Simulation summary

- SnS, doped with 10^18 cm⁻³ Na, grown at 685 °C with anion share 1 and 10^−2.5 bar of hydrogen, annealed at 275 °C: HSE (33% exact exchange) defect energies in mass action (remark: hydrogen from H2 or its compound with the anion, whichever gives it the lower chemical potential; in holes, at the solubility limit) log₁₀(doping limit/cm⁻³) 20.20
- Be2Zn (Fd-3m): DFT-PBE ρ_calc 4.62 g/cm³, energy relative to the most stable decomposition products 64 meV atom⁻¹, energy of cohesion 2.79 eV atom⁻¹, total density of states (TDOS) at E_F 0.12 per eV per atom
- TiNbN2 (R-3m): DFT-r2SCAN volume per atom 10.1 Å3/atom
- Sr13Ti12GeO39 (R-3): DFT-HSE06 calculated band-gap energy 3.44 eV
- CdBr2 (cadmium(II) bromide) (R-3m): HSE06+D3 calculated direct band gap 4.09 eV, ρ_calc 5.37 g/cm³ [observed: CdBr2 (hexagonal): density 5.19 g/cm³ (298 K)]
- Be4B (tetraberyllium boride) (P4/nmm): DFT-r2SCAN calculated band-gap energy 0.00 eV
- LiBi2Th4Te3 (R-3m): r2SCAN+rVV10 ρ_calc 9.11 g/cm³, energy relative to the most stable decomposition products 69 meV atom⁻¹, energy of cohesion 5.00 eV atom⁻¹, total density of states (TDOS) at E_F 0.68 per eV per atom
- Si: silicon with 3 B added and 4 Si removed, in charge state −1, structure b9e1fb: PBEsol E_rel (start = 0) -1.13 eV
- rhombohedral LAO, gap: HSE06, wavelength: 589, thickness: 500: r2SCAN with independent particles and HSE06's gap, at long wavelengths independent-particle refractive index in the long-wavelength limit 2.02, zero-frequency birefringence at the independent-particle level 0.012 [observed: refractive index 2 (single crystal, at 611 nm)]
- V5Sb4 (I4/m): DFT-r2SCAN enthalpy of formation -0.21 eV atom⁻¹
- Rh3Ru/Ru(0001) at −1.2% strain: RPBE with the computational hydrogen electrode oxygen reduction overpotential 1.32 V, overpotential for the hydrogen evolution reaction 0.18 V
- Cs3TlV2O6F2 (P-3m1): BEEF-vdW net spin moment 0.00 μ_B/atom